DFT results

## Ga₂InSc₃N₆ (Cm, monoclinic)
r2SCAN+rVV10 results
effective mass of electrons: 0.49 m0

## Sn₂NiCu₂Ag₃ (Pm, monoclinic), +4.5% biaxial strain parallel to (001)
DFT-PBEsol results
calculated energy gap: 0.0 eV

## MoTiN₂ (P6₃/mmc, hexagonal), under 8 GPa pressure
DFT-PBEsol results
lattice parameter a: 2.808 angstrom
c lattice constant: 11.01 angstrom
crystallographic density D_x: 7.589 g cm⁻³
mean NN distance: 2.117 angstrom
shortest Mo–X distance (X in the first shell): 2.148 angstrom
distance from Mo to its farthest first-shell neighbor: 2.148 angstrom

## Nb₂TaAsO₁₀ (Pm, monoclinic), constrained to the TaNb₂VO₁₀ lattice
MS2 results
remark: doubtful
harmonic mean of the directional hole effective masses: 9.081 m0